Calculated properties

Q: What does SCAN+rVV10 give for a CrZrB(001) slab (space group #129) (20.1 Å film)?
A: The work function is 3.8 eV.

Q: What does r2SCAN+SOC give for the (100) surface of Mg6RhAg (space group I4/mmm) (6.8 Å film)?
A: The work function is 3.9 eV.